Simulation summary

1. Ti₃CaO₇ (No. 62), antimony-for-titanium substitution (Sb_Ti): the study of a defect in HSE06 (with r2SCAN's lattice and size correction) donor level below the CBM (HSE06) 1.73 eV, HSE06 defect acceptor level above the VBM 3.08 eV, deepest defect energy level above the VBM or below the CBM, whichever is closer (DFT-HSE06) 1.73 eV
2. anti-bixbyite Mg₃P₂, germanium-for-phosphorus substitution (Ge_P): the study of a defect in HSE06 (with r2SCAN+rVV10's lattice and size correction) donor level below the CBM (HSE06) 1.72 eV, HSE06 defect acceptor level above the VBM 1.07 eV, deepest defect energy level above the VBM or below the CBM, whichever is closer (DFT-HSE06) 1.07 eV
3. alpha-MoO3 (Pnma), interstitial Al: the study of a defect in HSE06 (with r2SCAN+rVV10's lattice and size correction) donor level below the CBM (HSE06) 1.10 eV, deepest defect energy level above the VBM or below the CBM, whichever is closer (DFT-HSE06) 1.33 eV
4. rock-salt CaO (Fm-3m), O vacancy: the study of a defect in HSE06 (with r2SCAN's lattice and size correction) donor level below the CBM (HSE06) 1.41 eV, deepest defect energy level above the VBM or below the CBM, whichever is closer (DFT-HSE06) 2.24 eV